Calculated properties

crystal  system  functional  remark  result
the reaction cyclo[CH(O)CH2CH2CHCHCH]* + O* → cyclo[CCHCH(O)CH2CH2CH]* + OH* on W(110)  -  optB88-vdW//rev-vdW-DF2  not checked against measurements  energy of reaction with all species adsorbed separately 0.73 eV
amorphous SiO2 surface bearing 4.1 OH groups per nm²  reaction O-[C3H9Si]* + Hf(OiPr)4 → O-Hf(OiPr)3* + [C3H9Si]OiPr (Hf(OiPr)4 = tetraisopropoxohafnium) at a full inhibitor layer of (dimethylamino)trimethylsilane (bound by SiMe3(NMe2) + H* → SiC3H9* + C2H7N; 2.8 per nm²), 1.45 nm² supercell  r2SCAN+rVV10  not checked against measurements; one patch of a glass that a learned potential made; the separated products may be too high; the slab has a lower form  energy of the separated products relative to the separated reactants -0.27 eV
the reaction TiF4* → TiF3* + F* on Si-terminated C54-TiSi2(111) precovered with 8.8 Si per nm²  1.36 nm² cell  optB88-vdW//rev-vdW-DF2  this method puts whole depositions too far uphill  energy of reaction with all species adsorbed separately 0.01 eV
surface reaction CH3N(CH3)CH2CHN(CH2)CH3_ads → CH3N(CH3)CH2CN(CH2)CH3_ads + H_ads on CoAl(110), Al/Co termination  -  RPBE//rev-vdW-DF2  not checked against measurements  energy of reaction with all species adsorbed separately -0.34 eV
reaction Ru(hfac)2* + H* → Ru(hfac)* + Hhfac* on Ru(0001)  Hhfac: hexafluoroacetylacetone (enol), hfac: hexafluoroacetylacetonate  RPBE//rev-vdW-DF2  this method puts whole depositions too far uphill  energy of reaction with all species adsorbed separately 0.50 eV
amorphous Si3N4 with 4.3 NH2 and 4.3 NH per nm²  reaction N-H* + Hf(NMe2)4 → N-Hf(NMe2)3* + HNMe2 (first ligand exchange), 1.16 nm² cell  r2SCAN+rVV10  not checked against measurements; its edge-sharing tetrahedra may be unusually reactive; one patch of a glass that a learned potential made  overall reaction energy, from separated reactants to separated products -0.72 eV; energy of reaction from isolated reactants to adsorbed products, before any product desorbs -1.42 eV; desorption energy of the gaseous product 0.70 eV
dissociation of adsorbed SiH2SiH2 into 2 adsorbed SiH2 on Ru/Si-terminated CsCl-type RuSi(110)  -  RPBE//rev-vdW-DF2  not checked against measurements; a bond is so stretched that an adsorbate may be little more than its pieces  energy of reaction with all species adsorbed separately 0.28 eV
Si2Cl6(a) → SiCl2SiCl3(a) + Cl(a) on NiSi(111)-Ni/Si  -  optB88-vdW//rev-vdW-DF2  not checked against measurements  energy of reaction with all species adsorbed separately -1.59 eV